{"formula": "triclinic Ti5TaC5", "sg": "P-1", "case": "point defect V_C^0 (site 2 of 3), calculated in a cell of 33 atoms", "xc": "r2SCAN", "mean outward shift of the defect site's first shell of neighbours [Å]": 0.083, "largest shift of a host atom [Å]": 0.100}
{"formula": "Nb5Si3", "sg": "Fmmm", "case": "Mn substituting for Si (site 2 of 3), 1 in 12", "xc": "r2SCAN", "density of states within about 0.4 eV of the Fermi level [states/eV per atom]": 0.399, "spin polarisation near the Fermi level [%]": -8.18, "net spin moment of the cell [μB]": 3.877, "largest spin moment on one atom [μB]": 3.253}
{"formula": "rhombohedral GaAl4N2As3", "sg": "R3m", "case": "(11-20) surface plane, 5.5 Å thick", "xc": "PET-OMAD-S (machine-learned potential)", "remark": "doubtful: the cells may differ in a second way, such as a distortion that only some of them made, so their differences needn't come from the stated change", "surface energy [J/m2]": 0.52}
{"formula": "rhombohedral LiIrBi2O6", "sg": "R3", "case": "point defect V_O^0 (next to 1 Ir), calculated in a cell of 30 atoms", "xc": "r2SCAN", "largest shift of a host atom [Å]": 0.262}
{"formula": "monoclinic Y2AuZn5", "sg": "P2_1/m", "case": "point defect Sn_Zn (6-fold site), 1 out of 20", "xc": "PBEsol", "lattice constant a [Å]": 4.170, "lattice constant b [Å]": 8.949, "lattice constant c [Å]": 8.257, "mean distance from the doped site to its 6 nearest neighbours [Å]": 2.737, "change in volume per atom [%]": 1.653}
{"formula": "monoclinic Mg2MnIBr5", "sg": "Cm", "xc": "LDA", "net magnetic moment [μB/atom]": 0.56}
{"formula": "monoclinic NiV2O6", "sg": "C2/c", "xc": "HSE06", "lattice constant a [Å]": 9.927, "lattice constant b [Å]": 8.902, "lattice constant c [Å]": 5.752, "density [g/cm³]": 3.591, "mean distance to the nearest neighbour [Å]": 1.709, "β of the conventional cell [°]": 111.0}
{"formula": "trigonal HfSnS2Se2", "sg": "P3m1", "case": "point defect Pb_Sn (next to 6 Se), 1 out of 8", "xc": "DD-RSH-CAM", "remark": "doubtful", "calculated widest gap near the Fermi level [eV]": 0.696}
{"formula": "monoclinic Pt3S2Se2Te2", "sg": "C2/m", "case": "point defect Se_Te^0, calculated in a cell of 27 atoms", "xc": "r2SCAN+rVV10", "density of states within about 0.4 eV of the Fermi level [states/eV per atom]": 0.208}
{"formula": "CdNiF4", "case": "film, in (010) orientation,, t_film ≈ 10 Å, surface ∥ parent {110}_tet", "xc": "HSE06", "largest spin moment on one atom [μB]": 1.795}
{"formula": "orthorhombic Fe5Pt2Ni", "sg": "Pbam", "xc": "r2SCAN", "density of states within about 0.4 eV of the Fermi level [states/eV per atom]": 0.681, "spin polarisation near the Fermi level [%]": -62.91, "largest spin moment on one atom [μB]": 3.114}
{"formula": "monoclinic TiGeO4", "sg": "P2_1/c", "case": "(0 0 1) surface plane, 7.4 Å thick", "xc": "r2SCAN", "mean distance to the nearest neighbour [Å]": 1.843, "distance between the film's outermost nuclei [Å]": 6.370, "shortest distance between two atoms [Å]": 1.791}